{"compound": "O at an interstitial site in amorphous InGaZnO4 formed by cooling at 270 K/ps", "system": "at a site where it rests at charge 0 as a peroxide ion, with O bonded to Zn at 2.01 Å, Zn at 2.05 Å, In at 2.34 Å, and O bonded to Zn at 2.06 Å, Ga at 2.14 Å", "method": "HSE06", "remark": "a learned potential made the glass; not checked against measurements, and a related check on crystals missed; a single hole may be bound too weakly; one site in one model; a lower form of another sort isn't counted", "transition level below conduction band (-1/-2) [eV]": 1.49, "transition level above valence band (-1/-2) [eV]": 0.91}
{"compound": "H interstitial in amorphous In-Sn-O (In:Sn = 5:1)", "system": "mean over sites", "method": "HISS", "remark": "a learned potential made the glass; not checked against measurements", "transition level below conduction band (+1/-1, counting only the hydride at -1) [eV]": -1.09}